According to DFT (r2SCAN), Hf₄AlN₃ in P6₃/mmc has a ΔHf of -1.54 eV/atom.